## Ge2SSe in Pmc21
r²SCAN+rVV10 results
a-axis length: 3.704 angstrom
lattice constant b: 4.486 angstrom
unit-cell edge length c: 10.73 angstrom
D_calc: 4.773 g/cc
⟨d_NN⟩: 2.456 angstrom

## Mo2TiHfSi4 in #25, at a pressure of 4.5 GPa
r2SCAN meta-GGA results
a-axis length: 3.150 angstrom
lattice constant b: 7.877 angstrom
unit-cell edge length c: 4.822 angstrom
D_calc: 7.364 g/cc
⟨d_NN⟩: 2.571 angstrom
shortest Hf–neighbor distance in the first coordination shell: 2.674 angstrom